First-principles data

Crystal; Case; Method; Remark; Result
Mo (110), bare; "bis(ethylbenzene)molybdenum adsorbed on a full inhibitor layer of (dimethylamino)trimethylsilane (bound by SiMe3(NMe2) → SiC5H14N* + ½ H2; 2.0 per nm²), lateral cell area: 1.54 nm²"; transition-state theory on rev-vdW-DF2//r2SCAN+rVV10; "not checked against measurements; a structure isn't fully relaxed; with estimated vibrations"; log10 of the rate constant of molecular desorption in s⁻¹ (150 °C) 12.1
a-HfO2 with a surface OH coverage of 6.7 per nm²; "tetrakis(dimethylamido)hafnium adsorbed on a full inhibitor layer of methanethiol (bound by MeSH + OH* → CH3S* + H2O; 3.3 per nm²), lateral cell area: 1.19 nm²"; transition-state theory on optB88-vdW//r2SCAN+rVV10; "not checked against measurements; one patch of a glass that a learned potential made; with estimated vibrations"; log10 of the rate constant of molecular desorption in s⁻¹ (150 °C) 11.7
a-SiO2 with a surface OH coverage of 4.1 per nm²; "tricarbonyl(2,3-dimethylbutadiene)ruthenium adsorbed on a full inhibitor layer of bis(dimethylamino)dimethylsilane (bound by SiMe2(NMe2)2 + H* → SiC4H12N* + C2H7N; 2.1 per nm²), less one molecule per cell,, lateral cell area: 1.45 nm²"; transition-state theory on r2SCAN+rVV10; "not checked against measurements; one patch of a glass that a learned potential made; the reference layer relaxed to a lower form; the slab has a lower form; with estimated vibrations"; log10 of the rate constant of molecular desorption in s⁻¹ (150 °C) 12.1
Co (0001), bare; "MoO2Cl2 adsorbed on a full inhibitor layer of butanethiol (bound by BuSH → C4H9S* + ½ H2; 6.1 per nm²), lateral cell area: 1.47 nm²"; transition-state theory on r2SCAN+rVV10; "not checked against measurements; with estimated vibrations"; log10 of the rate constant of molecular desorption in s⁻¹ (250 °C) 12.6